compound	symmetry	system	method	remark	result	measured
MgSe3TeZn3	#38	under biaxial strain of +3% in the (001) plane	DD-r2SCANH	-	computed band gap 2.62 eV	-
CuLa3Se7Sn	#173	under biaxial strain of +1.2% in the (0001) plane	HISS	-	computed band gap 2.65 eV	-
MgO4Y2	#63	-	hybrid DFT (HSE06)	-	computed band gap 4.82 eV	-
BaCa4Cd	#123	under biaxial strain of +3% in the (001) plane	r2SCAN+D3(BJ)+SOC	-	volume 41.0 Å³/atom	-
SbTi3	#221	-	DFT (PBEsol)	-	density of states within about 0.2 eV of the Fermi level 1.467 states/eV per atom; mean Fermi velocity 2.249 10⁵ m/s; Drude plasma energy (mean over directions) 3.895 eV; resistivity times mean free path, ρλ (mean over directions) 9.489 10⁻¹⁶ Ω m²	-
RhW	#51	under biaxial strain of +2.4% in the (010) plane	HISS	-	computed band gap 0.00 eV	unstrained RhW (phase not stated): band gap = 0 eV (a metal, no gap)
HfPdRhSn	#216	-	DFT (LDA)	-	volume 16.6 Å³/atom	-
SnGe3	I-42d	-	hybrid DFT (HSE06)	doubtful	computed band gap 0.21 eV	-
YIn2AlN4	Pm	-	hybrid DFT (HSE06)	-	volume 14.6 Å³/atom	-
LiNaNb2S4	#164	-	DFT (PBEsol)	-	static dielectric constant 13.6	-
Ga2SeTe2	Imm2	+3% biaxial strain in the (001) plane, other dimensions held	DFT (PBEsol)	doubtful	mean electronic relative permittivity 9.850; long-wavelength refractive index (mean over directions) 3.139	-
Cu4PdZr	#216	-	OFR2	-	formation energy -0.34 eV/atom	-